DFT results

compound  space group  functional  result
Hf4CuZn  P4/mmm  r2SCAN  occupation n_5d per Hf atom 3.2; Hf 5d-band center vs. E_F (occupied states) -1.89 eV; occupation n_3d per Cu atom 9.6; Cu 3d-band center vs. E_F (occupied states) -3.55 eV; occupation n_3d per Zn atom 9.9; Zn 3d-band center vs. E_F (occupied states) -7.49 eV
Co2MnFe3P6O24  R3  r2SCAN+U  occupation n_3d per Co atom 7.0; occupied Co 3d band center relative to the valence band maximum -3.69 eV; occupation n_3d per Mn atom 4.8; occupied Mn 3d band center relative to the valence band maximum -4.45 eV; occupation n_3d per Fe atom 5.6; occupied Fe 3d band center relative to the valence band maximum -5.61 eV